Calculated properties

Task: estimate the r2SCAN result for YNi4P2 (No. 136).
Answer: imaginary part of the interband dielectric function at 0.5 eV 106, imaginary part of the interband dielectric function at 0.75 eV 51, imaginary part of the interband dielectric function at 1 eV 29, imaginary part of the interband dielectric function at 1.25 eV 24, imaginary part of the interband dielectric function at 1.5 eV 19 and imaginary part of the interband dielectric function at 2 eV 13

Q: What does r2SCAN give for Pd6PtZn (No. 225)?
A: The bulk modulus B is 192 GPa.

Task: estimate the r2SCAN result for SrSn3O4 (No. 190).
Answer: V_zz at the Sr nucleus -1.23 ×10²¹ V/m², (V_xx − V_yy)/V_zz at the Sr site 0.00, Sr quadrupolar coupling magnitude 9.05 MHz, highest NQR transition frequency for Sr 1.51 MHz, V_zz at the Sn nucleus -28.6 ×10²¹ V/m² and (V_xx − V_yy)/V_zz at the Sn site 0.40

Task: estimate the r2SCAN result for Co3Sn5Ge (No. 12).
Answer: G 47.2 GPa, Young modulus 120 GPa, lateral contraction ratio ν 0.27, ρ 7.54 g/cm3, modulus of hydrostatic compression 85.1 GPa and universal elastic anisotropy index 2.3

Task: estimate the r2SCAN result for Cu3Au-type Mn3Sb.
Answer: bulk modulus B 70 GPa

Q: What does r2SCAN give for La6Rh3Ag (P21/m)?
A: The DOS at E_F is 0.59 per eV per atom.

Task: estimate the r2SCAN+U result for quadruple perovskite DyCu3Mn4O12.
Answer: highest NQR transition frequency for O 1.32 MHz

Task: estimate the r2SCAN result for MgNbAu2 (No. 123).
Answer: unscreened plasma energy of the conduction electrons 6.68 eV, minimum principal-axis bare plasma energy ħω_p,min 5.03 eV, lowest plasmon frequency 11.51 eV, LSPR quality factor −ε′/ε″ (λ = 633 nm) 0.34, solar absorptivity of the opaque material 35 % and daylight transmittance of a 10 nm film 29 %

Q: What does r2SCAN give for BaMg3(CO3)4 (No. 155)?
A: The 11 component of the elastic stiffness tensor in Voigt notation is 196 GPa, the 12 component of the elastic stiffness tensor in Voigt notation is 89.1 GPa, the 13 component of the elastic stiffness tensor in Voigt notation is 63.3 GPa, the 33 component of the elastic stiffness tensor in Voigt notation is 111 GPa, the 44 component of the elastic stiffness tensor in Voigt notation is 37.9 GPa and the 14 component of the elastic stiffness tensor in Voigt notation is 16.3 GPa.

Q: What does r2SCAN give for Na2Cr2SiS6 (C2/m)?
A: The avg. Bader vol. (Na) is 9.4 Å^3, the avg. Bader vol. (Cr) is 9.6 Å^3, the avg. Bader vol. (Si) is 5.6 Å^3 and the avg. Bader vol. (S) is 27.2 Å^3.

Q: What does r2SCAN give for Nb3Si2 (No. 127)?
A: The atomic volume is 16 Å³ per atom.

Q: What does r2SCAN+U give for CaMnGe2O6 (C2/c)?
A: The V_zz at the Ca nucleus is -3.10 ×10²¹ V/m², the (V_xx − V_yy)/V_zz at the Ca site is 0.78, the Ca quadrupolar coupling magnitude is 3.06 MHz, the highest NQR transition frequency for Ca is 0.612 MHz, the V_zz at the Mn nucleus is 0.62 ×10²¹ V/m² and the (V_xx − V_yy)/V_zz at the Mn site is 0.03.